Crystal  System  Theory  Remark  Stable charge state at the Si VBM [e]  Equilibrium charge state at EF = EC in Si [e]
Si vacancy with added 2 H near the interface of SiO2 on Si(001) (model 3)  in the silicon, 3.4 Å away from interface 1  HISS  one site in one model; shallow levels aren't counted; includes a wider rearrangement of the stack  2  -1
interstitial H near the interfaces of HfO2 over SiO2 on Si(110)  5.2 Å into the amorphous HfO2 from interface 3, the second interface of SiO2 with HfO2, bonded to 1 O at charge +1, bonded to 2 Hf at charge -1  HSE06 hybrid DFT  one site in one model; shallow levels aren't counted; its depth differs with its charge  1  -1